Q: What does DD-PBE0 give for wurtzite AlSb ((0001) biaxial strain, ε = -2.25%)?
A: The calculated band gap Eg is 1.3 eV.
As measured, unstrained AlSb (F-43m) has a band gap of 1.58 eV (indirect).

Q: What does CAM-B3LYP give for Sn3Ge3S3Te2Se (space group Cm)?
A: The calculated band gap Eg is 2.8 eV.

Task: estimate the HSE result for LaInO3 (space group P63/mmc) (+2.4% biaxial strain in the (0001) plane).
Answer: calculated band gap Eg 3.6 eV

Task: estimate the MN15-L result for ferroelectric LiNbO₃ ((0001) biaxial strain, ε = -2%).
Answer: calculated band gap Eg 4.3 eV
In the lab, unstrained LiNbO3 (R3c) shows an optical gap of 3.8 eV (optical absorption).

Q: What does HSE give for Co₂Al₂Si (space group P-3m1) (-2% axial strain in the [0001] direction)?
A: The calculated band gap Eg is 0.0 eV.

Task: estimate the r²SCAN result for Mo₄CoP (space group I422).
Answer: calculated band gap Eg 0.0 eV

Q: What does HSE give for Na2YBiTe4 (space group P2/m) (+2% biaxial strain in the (100) plane, other dimensions held)?
A: The calculated band gap Eg is 1.8 eV.

Q: What does HSE give for PtAu (space group P4/mmm) ((3,3) superlattice)?
A: The calculated band gap Eg is 0.0 eV.
When Au0.5Pt0.5 (alloy) is measured, the band gap is 0 eV (metallic, no gap).